[r2SCAN+rVV10 with HSE06 band edges] tantalum nitride (10-10) (P-6m2)/tetragonal AgYTe2(001) stack (remark: this method failed a lab check: a barrier's change between two metals on one substrate): electron barrier height = 1.24 eV, hole barrier height = 0.20 eV
[r2SCAN with HSE06 band edges] Ru2B3 on a silicon(110) substrate (remark: this method failed its lab check): electron barrier height = 0.28 eV, hole barrier height = 0.84 eV